DFT results

According to MACE-MPA-0 (machine-learned potential), GaAlPAs [R3m] has a volume of 22 Å³ per atom.
According to GW (G0W0 from PBE), I<sub>3</sub>LiPb [Pm-3m] has a computed smallest direct gap of 2.138 eV.
According to PBEsol, AlAs<sub>4</sub>GaIn<sub>2</sub> [Pmm2] has a lattice constant a of 4.153 Å, a lattice constant b of 4.158 Å, a lattice constant c of 11.77 Å, a density of 5.116 g/cm³, a mean distance to the nearest neighbour of 2.527 Å and a shortest distance from Ga to its first shell of neighbours of 2.480 Å.
At the PBEsol0 level, cubic BaO<sub>3</sub>Ti (applied [001]–[110] shear of +3.38%) shows a computed band gap of 3.7 eV. As measured, unstrained BaO3Ti (Pm-3m) has a band gap of 3.41 eV (thermal gap from high-temperature equilibrium conductivity (above 600 C), conductivity minimum vs PO2).
At the PBE level, BeO<sub>2</sub>Zn [P3m1] (-1.5% strain applied along the [1-100] axis) shows an energy relative to the unstrained cell of 0.984 meV/atom and a uniaxial stress, positive in tension of -2.416 GPa.
According to PBE, Si<sub>2</sub>TiZr [Pmn2<sub>1</sub>] has a density of states within about 0.2 eV of the Fermi level of 0.301 states/eV per atom.
At the r²SCAN level, MoP [P-6m2] shows a density of states within about 0.2 eV of the Fermi level of 0.380 states/eV per atom and a mean Fermi velocity of 6.291 10⁵ m/s.
According to PBE, Ti2MoC2Si [P63mc] has a computed band gap of 0.0 eV.
According to PW91, Ga<sub>2</sub>Y [P6/mmm] has a bulk modulus of 74 GPa.
According to PET-OMat-S (machine-learned potential), NiSiV [F-43m] (remark: without LO-TO splitting) has a top optical phonon of 334 cm⁻¹.
According to PET-OMat-S (machine-learned potential), a two-dimensional (2D) nanosheet of GeS<sub>8</sub>Sn<sub>3</sub> (uniaxial Δa/a<sub>0</sub> = +3%, with a the shortest lattice vector) has an energy relative to the unstrained cell of 6.296 meV/atom and a uniaxial stress, positive in tension of 1.697 N/m.
At the LDA level, O<sub>4</sub>SiSn [Cmmm] (ε<sub>biax</sub> = -2% in the (001) plane) shows an energy relative to the unstrained cell of 11.46 meV/atom and a mean in-plane stress, positive in tension of -9.730 GPa.